Calculated properties

At the r2SCAN+SOC level, cubic Ti₃W₅ in Im3̄m, No. 229 shows a density of states within about 0.2 eV of the Fermi level of 1.282 states/eV per atom.